{"compound": "LiBa2Mg2Al5N8", "space_group": "P-1", "method": "HSE06", "E_f [eV/atom]": -1.12}
{"compound": "LiIr2Sn2Ge2", "space_group": "R-3m", "method": "r2SCAN", "calculated density [g/cm^3]": 10.52, "E_hull (compound itself excluded from the hull) [meV per atom]": 110, "cohesive energy Ec [eV/atom]": 4.54, "DOS at the Fermi level [per eV per atom]": 0.22}
{"compound": "Ge3I4Br2", "space_group": "C2/m", "method": "r2SCAN+D4", "calculated density [g/cm^3]": 4.73, "E_hull (compound itself excluded from the hull) [meV per atom]": 14}
{"compound": "CoB2", "space_group": "P21/m", "method": "r2SCAN", "calculated density [g/cm^3]": 5.81, "E_hull (compound itself excluded from the hull) [meV per atom]": 140, "cohesive energy Ec [eV/atom]": 5.75, "DOS at the Fermi level [per eV per atom]": 0.19}
{"compound": "Ba8Hf6O19", "space_group": "P4/mmm", "method": "r2SCAN", "E_f [eV/atom]": -3.48}
{"compound": "Cu3TaSe2S2", "space_group": "F-43m", "method": "HSE06", "calculated smallest direct gap [eV]": 2.85}
{"compound": "CsAgHfTe3", "space_group": "Cmcm", "method": "r2SCAN", "E_f [eV/atom]": -0.90}
{"compound": "PaCo2Al", "space_group": "Fm-3m", "method": "r2SCAN", "E_f [eV/atom]": -0.28}